Computed values

Formula	Case	Method	Remark	Average F–Hf ICOHP of added F bonded to 1 Hf [eV]	ICOBI bond index of the F–Hf bonds, averaged over added F with Hf coordination number 1
amorphous HfO$_{2}$ with 6.7 OH/nm² after adsorption of 6.7 HF/nm²	A = 1.20 nm² per surface cell	r2SCAN+rVV10	a rebuilt layer, which a real surface needn't reach; from a provisional projection; one patch of a glass that a learned potential made	-5.26	0.57